First-principles data

At the PBEsol level, Ba3Ga3VSi2O14 (P321) shows a formation enthalpy of -2.62 eV atom⁻¹.